Simulation summary

Hf2Cu2Ga3 in C2/m, No. 12 / r2SCAN meta-GGA / nearest neighbours (Cu–Cu): 2.35 Å / nearest neighbours (Cu–Ga): 2.40 Å / nearest neighbours (Hf–Ga): 2.81 Å